compound	space group	system	functional	remark	result
TaTiN	P4/nmm, tetragonal	+0.5% isotropic strain within the (100) plane	DFT-r2SCAN	-	average volume per atom 12.7 A^3/atom
WMoO6	P21/m, monoclinic	+0.75% isotropic strain within the (001) plane	DFT (LDA)	-	hole effective mass (harmonic mean over directions) 1.680 m0
RbKAl2F8	Cmmm, orthorhombic	-	DFT-PBEsol	-	average volume per atom 13.5 A^3/atom
high-temperature clinoenstatite (MgSiO3)	C2/c, monoclinic	biaxially strained by +1% in the (010) plane, cell otherwise fixed	DFT-PBE	-	conduction-band effective mass 0.41 m0
rutile GeO2	P42/mnm	at 7.5 GPa	DFT-PBEsol	-	volume change -3.017 %
Lu5Cr2In4	Pbam, orthorhombic	-	DFT-PBE	-	formation energy per atom -0.16 eV atom⁻¹
Co2NiSi6	P-3m1, trigonal	+1.2% isotropic strain within the (11-20) plane	DFT-PBE	-	average volume per atom 13.1 A^3/atom
willemite-II Si3N4	-	biaxially strained by +2% in the (001) plane, cell otherwise fixed	DFT-PBEsol	-	mean nearest-neighbor separation 1.769 Å; minimum first-shell coordination distance d_min of N 1.769 Å; longest N bond length in the first coordination shell 1.772 Å
double perovskite Cs2AgInF6	-	-	DFT-PBEsol	doubtful	hole effective mass (harmonic mean over directions) 1.906 m0
Ta5AlSiC3	R3m	-	DFT-PBEsol	-	ρ_calc 12.49 g cm⁻³; mean nearest-neighbor separation 2.293 Å; lattice parameter along the a axis 3.101 Å; c-axis length 47.67 Å; average distance from the Ta site to the atoms in its nearest-neighbour shell 2.189 Å
PbGe3SSe3	R3m	-	DFT-PBE	-	average volume per atom 24.3 A^3/atom
B2 IrAl	-	-	DFT-PBE	-	calculated VBM–CBM gap 0.00 eV